Computed values

crystal & system & method & remark & result \\
\hline
near-interface Al vacancy in Al$_2$O$_3$/Al$_{0.25}$Ga$_{0.75}$N(0001) & 3.4 Å into the Al$_{0.25}$Ga$_{0.75}$N from interface 1 (Ga-face (0001) Al$_{0.25}$Ga$_{0.75}$N against Al$_2$O$_3$), site bonded to 4 N & r2SCAN meta-GGA & one site in one model; one charge is only metastable; the defect moves or rebonds away from this site; a broken-symmetry spin state; the same calculation in HSE06 missed its lab check & transition level above valence band of Al0.25Ga0.75N (+2/+1) -0.18 eV \\
adsorbate-free W(110) & adsorbed product of the step NMe2* → MeN=CH2* + H* (earlier: NMe2 is adsorbed alone), areal coverage of 0.88 per square nanometer & r2SCAN on r2SCAN+rVV10 geometries & the product may have lower forms & work function with the adsorbate 4.26 eV \\
amorphous phase of In-Ga-Zn-O with 2:3:1 cation stoichiometry & Ga atom (bonded to 5 O; 3.33 Å from the defect) at interstitial H (charge -1; as H on metal; nearest metals In at 1.7 Å, In at 3.0 Å, Ga at 3.1 Å, Ga at 3.3 Å and Ga at 3.6 Å) & r2SCAN meta-GGA & such values missed their lab check; a learned potential made the glass; usually not the lowest form at this charge & quadrupole coupling C_Q of ⁷¹Ga -10.2 MHz; field-gradient asymmetry η 0.18 \\
Si(110) with adsorbed H covering the rest of the surface & band of the symmetric Ge-B stretch of BH2 bonded to two Ge (one mode per cell) at the reacting site after the step B2H6(g) → BH3* + BH3(g) (at two bonded surface atoms (bare Ge and bare Ge)), 1.3 nm² surface cell & r2SCAN+rVV10 & the product may have lower forms & mean length of the stretching bonds 2.187 Å; Cartesian force constant between the bond's two atoms (along the bond) 4.9 eV/Å² \\